Simulation summary

## Ru interstitial in a-La$_2$O$_3$, q = +3 e, Fermi level in mid-gap, arithmetic mean over the global-minimum sites of the cells
r2SCAN+rVV10 on r2SCAN geometries results
remark: not checked against measurements; a learned potential made the glass; the glass settled further in some cells
formation energy in the Ru-rich limit (bulk Ru reference): 0.73 eV

## CH$_2$-bridged OSG (SiCOH) with CH$_2$ at 25% of the bridging sites (modeled as Si$_{32}$C$_{16}$O$_{48}$H$_{32}$), reaction Si-O + H2S → Si-SH + H-O of one molecule with one Si-O bond, for one representative 1.63 Å Si–O bond, attacked Si coordinated by 4 O, leaving O by 2 Si, Si–O–Si angle 144°
r2SCAN on r2SCAN+rVV10 geometries results
remark: barely checked against measurements; the glass is a bond-switching model; probably about 0.2 eV too low, to judge by coupled cluster on molecules
energy of the activated complex relative to the free gas and the bare glass: 2.53 eV
barrier to reaction from the molecule's energetically most favourable state beside the bond: 2.77 eV

## clean buckled-dimer Ge(100)-p(2×2), reaction WF6 → WF5* + F* (dissociative adsorption), surface supercell of 1.28 nm²
HSE06-D3(BJ)//r2SCAN+rVV10 results
remark: r2SCAN+rVV10 missed its lab check on barriers; a lower path may exist; the saddle covers only part of the step
energy barrier measured from the adsorbed state: 0.18 eV
transition-state energy relative to the separated reactants: -0.41 eV
reverse activation barrier, largest minimum-to-saddle rise: 0.34 eV
overall energy barrier (largest rise from any state to a later one): 0.18 eV

## nickel monosilicide (space group No. 62), pair of off-center substitutional O atoms on Ni sites, MnP prototype, 96 sites in the supercell, d = 2.31 Å, site distance 2.65 Å, common host neighbours: 1, 3 Si around each O
r2SCAN meta-GGA results
remark: not checked against measurements; may include binding to the vacancy beside O
E$_{bind}$ (> 0 attractive, < 0 repulsive): 1.547 eV

## otherwise clean AlAs(110), reaction PHC(CH3)3* → PH* + H* + CH2C(CH3)2(g) (β-hydride elimination; the group's β H atom goes to a surface As atom that is bonded to its site) at two bonded surface atoms (Al-PHC(CH3)3 and As-H), 1.36 nm² cell
RPBE//r2SCAN+rVV10 results
remark: not checked against measurements; a lower path may exist
activation energy: 3.00 eV
reverse barrier height with respect to the products in their adsorbed state: 0.55 eV

## monoclinic gallia, N–S defect pair ($\mathrm{N_{O}}$–$\mathrm{S_{O}}$), charge 0, spin 1/2, on the O site with 3 Ga at a mean 1.91 Å and the O site with 3 Ga at a mean 1.87 Å, about C1 symmetry, nucleus: Ga with 3 O at 1.84 to 1.87 Å and 1 N at 1.89 Å, 1.89 Å from the atom with the most spin
r2SCAN on HSE06 geometries results
remark: this charge is never the stable one
nuclear quadrupole coupling constant (NQCC) of gallium-69: 15.1 MHz
net spin within the atom's Voronoi cell: -0.002 electrons

## Si on Al's site near the interface of amorphous Al2O3 on amorphous SiO2, 0.1 Å into the amorphous Al2O3 from interface 2, at a site bonded to 4 O
r2SCAN meta-GGA results
remark: one site in one model; a metastable level in HSE06; includes a wider rearrangement of the stack; not converged with the cell's size; the same calculation in HSE06 missed its lab check
trap energy E$_T$ − E$_V$ for the 0/-1 transition, with respect to the a-Al$_2$O$_3$ valence band: 2.51 eV

## titanium trialuminide (space group No. 139), freestanding 2.28-nm-thick (112)-oriented thin film, Al3Ti-type (D0₂₂), 10 atomic layers, at 300 K, current direction [11$\bar{1}$]
RPBE on rescaled r2SCAN geometries results
remark: not checked against measurements; functionals differ widely on its moments
ballistic Landauer conductance per width: 10.6 G₀/nm
Sharvin conductance per unit cross section G$_{Sh}$/A: 0.355 ×10¹⁵ S/m²
conductance per unit cross section relative to bulk in the ballistic limit: 0.707
fraction of bulk conductivity at the same constant scattering time: 0.433